Crystal & Symmetry & Case & Functional & Remark & Result \\
\hline
Na3AgAl2B2S8 & C2 & - & hybrid DFT (HSE06) & - & photon energy at which the absorption coefficient reaches 10 μm⁻¹ 4.491 eV; R at 589 nm 15.77 %; refractive index at 589 nm 2.317; extinction coefficient at 589 nm 0.000; refractive index at 193 nm 3.060; extinction coefficient at 193 nm 1.428 \\
wurtzite LiBr(10$\bar{1}$0) surface & - & 14.3-Å-thick slab & hybrid DFT (HSE06) & - & ionization potential (IP) 7.87 eV \\
LaZrNi4Ga2 & P-6m2 & Fe substituting for Ni (10-fold site), 6.25% Fe & DFT (r2SCAN) & - & unit-cell edge length a 4.119 Å; cell parameter along the c axis 8.800 Å; average bond length at the dopant site (10 nearest neighbors) 2.664 Å; volume change per atom 0.055 % \\
rhombohedral KVS$_2$O$_8$ & R$\bar{3}$, #148 & point defect Va$_{\mathrm{S}}$ (q = 0), 36-site supercell & DFT-LDA & - & net spin magnetic moment per cell 0.000 μ_B; largest single-site spin moment (m$_{max}$) 0.000 μ_B \\
orthorhombic Rh$_5$Sn & Cmmm, #65 & point defect Va$_{\mathrm{Sn}}$ (q = 0), 36-site supercell & r²SCAN+D3(BJ)-ATM & - & near-Fermi-level density of states (DOS, window half-width ≈ 0.4 eV) 1.202 states/eV per atom \\
tetragonal K$_2$UO$_4$ & I4/mmm, #139 & point defect Va$_{\mathrm{U}}$ (q = 0), 35-atom simulation cell, with respect to the elemental phases & SCAN+rVV10 & doubtful: it includes the strain energy of another functional's geometry & energy of formation 20.68 eV \\
tetragonal In$_5$Sn$_3$ & P4/mmm, #123 & point defect Va$_{\mathrm{In}}$ (q = 0) (site 3 of 3), 32-atom supercell, Sn-rich conditions & r²SCAN+D3(BJ) & doubtful: it includes the strain energy of another functional's geometry & energy of formation 0.50 eV \\
tetragonal SnGe$_3$ & I$\bar{4}$2d, #122 & point defect Va$_{\mathrm{Sn}}$ (q = 0), 32-site supercell & DFT (r2SCAN) & - & near-Fermi-level density of states (DOS, window half-width ≈ 0.4 eV) 0.195 states/eV per atom \\